Calculated properties

* NiAs-type chromium monotelluride: WC density of states within about 0.4 eV of the Fermi level 0.676 states/eV per atom, spin polarisation near the Fermi level 33.30 %, largest spin moment on one atom 3.046 μB [observed: ordered moment 2.45 μB (NiAs type, for Cr)]
* MgCNi3 [Pm-3m]: DFT-PBEsol (remark: doubtful) density of states within about 0.4 eV of the Fermi level 0.669 states/eV per atom
* ordered Ba4BiAs0.5P0.5 [Amm2]: rev-vdW-DF2 density of states within about 0.4 eV of the Fermi level 0.550 states/eV per atom, highest zone-centre vibration of the computed cell 153.3 cm⁻¹
* MoNbS2Se2 [P-6m2], neutral Se vacancy, 24-atom cell: PBE+D3(BJ) density of states within about 0.4 eV of the Fermi level 0.319 states/eV per atom
* CuFeOSe [P3m1], Cl incorporated on the Se sublattice (Cl_Se), 25% Cl: DFT-PBE (remark: not the ground state) density of states within about 0.4 eV of the Fermi level 0.691 states/eV per atom, spin polarisation near the Fermi level -58.71 %, net spin moment of the cell 16.72 μB, largest spin moment on one atom 3.325 μB
* AlCu [R-3m], Mn substituting for Cu, 1 in 16: DFT (LDA) density of states within about 0.4 eV of the Fermi level 0.359 states/eV per atom, spin polarisation near the Fermi level -6.05 %, net spin moment of the cell 1.913 μB, largest spin moment on one atom 1.948 μB
* ordered YRe2Si0.5Ge0.5C [Amm2]: WC density of states within about 0.4 eV of the Fermi level 0.511 states/eV per atom
* HfTa2Si6 [C222], neutral Hf vacancy, 36-atom cell: DFT-r2SCAN density of states within about 0.4 eV of the Fermi level 0.262 states/eV per atom
* TiTaAl2 [C2/m]: DFT (LDA) density of states within about 0.4 eV of the Fermi level 0.606 states/eV per atom
* Mg14SnSb [Amm2], neutral Sb antisite on the Mg site (Sb_Mg) (site 4 of 7), 32-atom cell: DFT (LDA) (remark: doubtful) density of states within about 0.4 eV of the Fermi level 0.400 states/eV per atom
* ordered ScTe0.5Se0.5 [P3m1], I incorporated on the Te sublattice (I_Te) (site 2 of 3), 1 in 9: PBE+D3(BJ) density of states within about 0.4 eV of the Fermi level 0.614 states/eV per atom
* D022 titanium trialuminide: AM05 density of states within about 0.4 eV of the Fermi level 0.436 states/eV per atom
* Hf8C5 [R-3m]: WC density of states within about 0.4 eV of the Fermi level 0.392 states/eV per atom
* Al2Cu [P-3m1], Fe incorporated on the Cu sublattice (Fe_Cu), 1 in 9: DFT-r2SCAN density of states within about 0.4 eV of the Fermi level 0.276 states/eV per atom, spin polarisation near the Fermi level -13.63 %, net spin moment of the cell 1.996 μB, largest spin moment on one atom 2.357 μB
* SnGe6Si [P3m1], neutral Si vacancy, 32-atom cell: DFT-PBE density of states within about 0.4 eV of the Fermi level 0.207 states/eV per atom
* HfNbN2 [P-3m1], neutral Nb vacancy (V_Nb), 32-atom cell: DFT (LDA) density of states within about 0.4 eV of the Fermi level 0.290 states/eV per atom